DFT results

Compound & Symmetry & Method & Remark & E$_f$ [eV/atom] \\
\hline
Bi$_2$CdS$_4$ & C2/m, monoclinic & MACE-MPA-0 (machine-learned potential) & - & -0.43 \\
Cu$_4$La$_2$AsP$_3$ & Amm2, orthorhombic & PBEsol & - & -0.77 \\
Mo$_2$W$_3$ & Fmmm, orthorhombic & r2SCAN+rVV10 & doubtful: it includes the strain energy of another functional's geometry & 0.01 \\
ZrNb3Fe4P4 & Pm & MACE-MPA-0 (machine-learned potential) & - & -0.93 \\
W$_2$Ti$_2$C$_3$ & C2/m, monoclinic & LDA & doubtful: it includes the strain energy of another functional's geometry & -0.60 \\
KRb3Cu2Au2Cl4Br8 & P-4m2 & PBEsol & - & -1.06 \\
Bi$_3$ScSe$_4$TeS & Cm, monoclinic & r2SCAN+rVV10 & - & -0.74 \\
V$_2$NiS$_4$ & C2/m, monoclinic & r2SCAN & - & -0.96 \\
Ti$_2$Zr$_2$As$_4$TeSe$_3$ & C2, monoclinic & r2SCAN & - & -1.05 \\
RuZr$_4$ & I4/m, tetragonal & PBEsol & - & -0.26 \\
Sr$_4$NaB$_3$N$_6$ & Im$\bar{3}$m, cubic & SCAN & doubtful: it includes the strain energy of another functional's geometry & -1.31 \\
BiScSrBaO$_6$ & R3, rhombohedral & SOGGA & - & -2.50 \\